First-principles data

Calculations on vanadium diboride (space group I4<sub>1</sub>/amd, no. 141) with r2SCAN yield a density ρ of 5.18 g/cc, an E<sub>compound</sub> − E<sub>competing</sub> phases of 15 meV/atom, an E<sub>coh</sub> of 6.44 eV/atom and a DOS at E<sub>F</sub> of 0.45 per eV per atom. Experiment gives VB2 (hexagonal, P6/mmm) a density of 5.1 g/cm³ (X-ray) and a cohesive energy of 6.43 eV per atom (atomization energy from thermochemical data at 298 K).
With r2SCAN, we obtain for Mn<sub>4</sub>Co<sub>3</sub> (space group R-3, no. 148) a density ρ of 7.91 g/cc, an E<sub>compound</sub> − E<sub>competing</sub> phases of 49 meV/atom, an E<sub>coh</sub> of 4.03 eV/atom and a DOS at E<sub>F</sub> of 0.56 per eV per atom.
With r2SCAN, we obtain for Cu<sub>4</sub>Zr<sub>6</sub>N<sub>6</sub>Se<sub>5</sub> (space group R-3m, no. 166) a density ρ of 6.58 g/cc, an E<sub>compound</sub> − E<sub>competing</sub> phases of 63 meV/atom, an E<sub>coh</sub> of 5.67 eV/atom and a DOS at E<sub>F</sub> of 0.07 per eV per atom.
Calculations on Sn4Te3S (space group R3m) with r2SCAN+rVV10 yield a density ρ of 5.89 g/cc, an E<sub>compound</sub> − E<sub>competing</sub> phases of 46 meV/atom, an E<sub>coh</sub> of 3.32 eV/atom and a DOS at E<sub>F</sub> of 0.02 per eV per atom.
With r2SCAN+rVV10, we obtain for Zn<sub>3</sub>Ga<sub>2</sub>GeSe<sub>4</sub>S<sub>4</sub> (space group P-4, no. 81) a density ρ of 4.61 g/cc, an E<sub>compound</sub> − E<sub>competing</sub> phases of 32 meV/atom and an E<sub>coh</sub> of 3.46 eV/atom.
With r2SCAN, we obtain for NaLa<sub>2</sub>Pt<sub>3</sub>As<sub>3</sub> (space group R-3c, no. 167) a density ρ of 9.20 g/cc, an E<sub>compound</sub> − E<sub>competing</sub> phases of 37 meV/atom, an E<sub>coh</sub> of 4.99 eV/atom and a DOS at E<sub>F</sub> of 0.37 per eV per atom.
With r2SCAN, we obtain for GdIn<sub>31</sub>O<sub>48</sub> (space group P1, no. 1) a density ρ of 6.99 g/cc, an E<sub>compound</sub> − E<sub>competing</sub> phases of 52 meV/atom and an E<sub>coh</sub> of 4.54 eV/atom.
With r2SCAN, we obtain for LuY<sub>2</sub>AlO<sub>6</sub> (space group P2<sub>1</sub>/c, no. 14) a density ρ of 6.70 g/cc, an E<sub>compound</sub> − E<sub>competing</sub> phases of 77 meV/atom and an E<sub>coh</sub> of 7.00 eV/atom.
With r2SCAN, we obtain for CsTaP2 (space group C2/c, monoclinic) a density ρ of 4.29 g/cc, an E<sub>compound</sub> − E<sub>competing</sub> phases of 295 meV/atom and an E<sub>coh</sub> of 4.34 eV/atom.
With r2SCAN, we obtain for CuIn<sub>3</sub>P<sub>2</sub>S<sub>2</sub> (space group P-4m2, no. 115) a density ρ of 4.73 g/cc, an E<sub>compound</sub> − E<sub>competing</sub> phases of 15 meV/atom and an E<sub>coh</sub> of 3.47 eV/atom.
With r2SCAN, we obtain for V6Ni16Si7B (space group Fm-3m) (no spin) a density ρ of 7.32 g/cc, an E<sub>coh</sub> of 5.22 eV/atom and a DOS at E<sub>F</sub> of 0.915 per eV per atom.
Calculations on Nb<sub>4</sub>Pt<sub>4</sub>In<sub>3</sub>Ga (space group P-43m, no. 215) with r2SCAN+rVV10 yield a density ρ of 11.09 g/cc and an E<sub>coh</sub> of 5.78 eV/atom.
Calculations on Li<sub>4</sub>Mg<sub>2</sub>Bi<sub>2</sub>Se (space group P-3m1, no. 164) with r2SCAN+rVV10 yield a density ρ of 4.53 g/cc, an E<sub>compound</sub> − E<sub>competing</sub> phases of 36 meV/atom and an E<sub>coh</sub> of 2.78 eV/atom.
Calculations on Ti<sub>4</sub>VAl<sub>10</sub>Ge<sub>5</sub> (space group I4/m, no. 87) with r2SCAN yield a density ρ of 4.74 g/cc, an E<sub>compound</sub> − E<sub>competing</sub> phases of 50 meV/atom, an E<sub>coh</sub> of 4.27 eV/atom and a DOS at E<sub>F</sub> of 0.34 per eV per atom.
Calculations on ZrFe<sub>4</sub>Al<sub>8</sub> (space group I4/mmm, no. 139) with r2SCAN yield a density ρ of 4.81 g/cc, an E<sub>compound</sub> − E<sub>competing</sub> phases of -30 meV/atom, an E<sub>coh</sub> of 4.46 eV/atom and a DOS at E<sub>F</sub> of 0.42 per eV per atom.
Calculations on Pt11Ge6 (space group P-4m2) with PBEsol yield a density ρ of 14.80 g/cc, an E<sub>compound</sub> − E<sub>competing</sub> phases of 55 meV/atom and a DOS at E<sub>F</sub> of 0.33 per eV per atom.
With r2SCAN, we obtain for Zr<sub>2</sub>Ti<sub>2</sub>C<sub>3</sub> (space group C2/m, no. 12) a density ρ of 5.56 g/cc, an E<sub>compound</sub> − E<sub>competing</sub> phases of 15 meV/atom, an E<sub>coh</sub> of 7.15 eV/atom and a DOS at E<sub>F</sub> of 0.38 per eV per atom.
With r2SCAN, we obtain for MgSeO3 (space group C2/c) a density ρ of 3.67 g/cc, an E<sub>compound</sub> − E<sub>competing</sub> phases of -61 meV/atom and an E<sub>coh</sub> of 4.34 eV/atom.
With r2SCAN+rVV10, we obtain for K<sub>3</sub>Ba<sub>2</sub>La<sub>3</sub>Pt<sub>4</sub>Zn<sub>4</sub>C<sub>12</sub> (space group P-3m1, no. 164) a density ρ of 5.79 g/cc, an E<sub>compound</sub> − E<sub>competing</sub> phases of 24 meV/atom, an E<sub>coh</sub> of 5.56 eV/atom and a DOS at E<sub>F</sub> of 0.40 per eV per atom.
With r2SCAN, we obtain for Li<sub>48</sub>TcO<sub>22</sub>N (space group Pm, no. 6) a density ρ of 2.30 g/cc, an E<sub>compound</sub> − E<sub>competing</sub> phases of 190 meV/atom and an E<sub>coh</sub> of 3.73 eV/atom.
With r2SCAN, we obtain for Na2SiO3 (space group Cmc21) a density ρ of 2.67 g/cc, an E<sub>compound</sub> − E<sub>competing</sub> phases of -47 meV/atom and an E<sub>coh</sub> of 5.11 eV/atom. When it is measured, the density is 2.61 g/cm³ (298 K).
Calculations on SiTeS (space group P2<sub>1</sub>/c, no. 14) with r2SCAN+rVV10 yield a density ρ of 3.57 g/cc, an E<sub>compound</sub> − E<sub>competing</sub> phases of 28 meV/atom and an E<sub>coh</sub> of 3.86 eV/atom.
Calculations on Rb<sub>2</sub>GdScO<sub>4</sub> (space group P-31m, no. 162) with r2SCAN+rVV10 yield a density ρ of 5.70 g/cc, an E<sub>compound</sub> − E<sub>competing</sub> phases of 21 meV/atom and an E<sub>coh</sub> of 5.64 eV/atom.
Calculations on Cd<sub>3</sub>Te<sub>2</sub>Br<sub>2</sub> (space group P4<sub>2</sub>/nmc, no. 137) with r2SCAN+rVV10 yield a density ρ of 5.47 g/cc, an E<sub>compound</sub> − E<sub>competing</sub> phases of 41 meV/atom and an E<sub>coh</sub> of 2.39 eV/atom.